Calculated properties

HfSiS (space group P4/nmm), +2% biaxial strain in the (001) plane, other dimensions held
functional: MACE-MPA-0 (machine-learned potential)
lowest optical-branch frequency at the BZ center (negative for an imaginary mode): 88.03 cm⁻¹

FePtNi2 (space group R-3m)
functional: SevenNet-0 (machine-learned potential)
lowest optical-branch frequency at the BZ center (negative for an imaginary mode): 60.41 cm⁻¹

In4TeSeS2 (space group P3m1)
functional: DFT-LDA
lowest optical-branch frequency at the BZ center (negative for an imaginary mode): 20.69 cm⁻¹

Mg3SeTe2 (space group Imm2), +1.5% uniaxial strain along [100]
functional: GGA-PBEsol
lowest optical-branch frequency at the BZ center (negative for an imaginary mode): 50.51 cm⁻¹
direction-averaged optical dielectric constant: 5.393

MoSSe, two-dimensional crystal, in-plane strain: +1%, biaxial
functional: GGA-PBEsol
lowest optical-branch frequency at the BZ center (negative for an imaginary mode): 127.4 cm⁻¹

Sr2PbHfO6 (space group Fm-3m)
functional: MACE-MPA-0 (machine-learned potential)
lowest optical-branch frequency at the BZ center (negative for an imaginary mode): -185.6 cm⁻¹

IrCuAl2 (space group P3m1)
functional: GGA-PBEsol
lowest optical-branch frequency at the BZ center (negative for an imaginary mode): 75.50 cm⁻¹

CsRbPb2Br6 (space group P4/mmm)
functional: PET-OMat-S+D3(BJ) (machine-learned potential)
lowest optical-branch frequency at the BZ center (negative for an imaginary mode): -28.17 cm⁻¹

P (phosphorus) (space group Cmce), (010)-plane biaxial strain: +1.6%
functional: PBE+D3(BJ)
lowest optical-branch frequency at the BZ center (negative for an imaginary mode): 98.97 cm⁻¹

Ag3NO4 (space group P-43n)
functional: MACE-MPA-0 (machine-learned potential)
lowest optical-branch frequency at the BZ center (negative for an imaginary mode): -33.03 cm⁻¹

FeNi2 (space group I4/mmm)
functional: GGA-PBEsol
lowest optical-branch frequency at the BZ center (negative for an imaginary mode): 184.6 cm⁻¹

Ta2Mo (space group Fmmm)
functional: EAM (force field)
lowest optical-branch frequency at the BZ center (negative for an imaginary mode): 73.30 cm⁻¹